DFT results

Q: What does PBE0-D3(BJ)//ωB97X-D3(BJ) give for the gas-phase reaction Ru(tmm)(CO)2 + SiH(OSiH3)3 → RuH(Si(OSiH3)3)(tmm)(CO)2 (second reactant: a molecular model of a hydride; surface modeled: silica; tmm: trimethylenemethane) (remark: not checked against measurements; a species has a lower, rearranged form; the bond is only partly broken in the product)?
A: The enthalpy change of the reaction at 298 K is -129.4 kJ/mol.

Task: estimate the CCSD(T)//PBE0-D3(BJ) result for the gas-phase reaction Si(OMe)3(OtBu) → Si(OH)(OMe)3 + Me2C=CH2 (remark: not checked against measurements).
Answer: reaction enthalpy ΔH_r at T = 298 K 60.5 kJ/mol

Task: estimate the rev-vdW-DF2//PBE0-D3(BJ) result for the gas-phase reaction Al(N(CH3)2)2Cp → Al(N(CH3)2)(CH3N)Cp + CH3 (remark: not checked against measurements).
Answer: reaction enthalpy Δ_rH at T = 298 K 338.7 kJ/mol

Task: estimate the PBE0-D3(BJ)//ωB97X-D3(BJ) result for the abstraction reaction InCl3 + SiCl3 → InCl2 + SiCl4 in the gas phase.
Answer: enthalpy change of the reaction at 298 K -95.9 kJ/mol

Q: What does CCSD(T)//PBE0-D3(BJ) give for the gas-phase reaction AlBrCl2 → AlBrCl + Cl (remark: not checked against measurements)?
A: The reaction enthalpy Δ_rH at T = 298 K is 476.3 kJ/mol.

Q: What does r2SCAN-D4//PBE0-D3(BJ) give for the gas-phase reaction Al(N(CH3)2)(C2H5)2 → AlH(C2H5)2 + CH3NCH2 (remark: not checked against measurements)?
A: The reaction enthalpy Δ_rH at T = 298 K is 190.9 kJ/mol.

Task: estimate the r2SCAN+rVV10//PBE0-D3(BJ) result for the gas-phase reaction RuH2(PF3)4 → RuH2(PF3)3 + PF3 (remark: the same calculation in ωB97M-V missed its lab check).
Answer: reaction enthalpy Δ_rH at T = 298 K 198.1 kJ/mol

Task: estimate the r2SCAN-D4//ωB97X-D3(BJ) result for MoO2Br2 + BH3 → MoH(O)2Br + BH2Br (gas-phase ligand exchange) (remark: not checked against measurements).
Answer: enthalpy change of the reaction at 298 K 51.6 kJ/mol

Task: estimate the r2SCAN-D4//PBE0-D3(BJ) result for the gas-phase reaction PH2(NiPr2) → PH + HNiPr2 (remark: not checked against measurements).
Answer: reaction enthalpy ΔH_r at T = 298 K 188.4 kJ/mol

Task: estimate the CCSD(T)//PBE0-D3(BJ) result for the gas-phase reaction Si(NEt2)(OMe)3 → SiH(OMe)3 + EtN=CHMe (remark: not checked against measurements).
Answer: reaction enthalpy ΔH_r at T = 298 K 145.7 kJ/mol

Q: What does ωB97M(2)//PBE0-D3(BJ) give for the gas-phase reaction Al(acac)3 + HF → AlF(acac)2 + Hacac (acac: acetylacetonato) (remark: not checked against measurements)?
A: The reaction enthalpy ΔH_r at T = 298 K is 20.5 kJ/mol.

Q: What does r2SCAN-D4//ωB97X-D3(BJ) give for the bimolecular oxidative-addition reaction between IrH(CO)3(g) and SiH4(g) producing IrH2(SiH3)(CO)3(g) (remark: the same calculation in ωB97M-V missed its lab check on transition metals' reaction enthalpies)?
A: The enthalpy change of the reaction at 298 K is -111.6 kJ/mol.